* CuHg₂AlS₄ [I-4], temperature: 600, bands: hse06, carriers: holes, doping: 19: strained cells' levels (r2SCAN, without spin-orbit coupling) deformation potential constant for holes 1.1 eV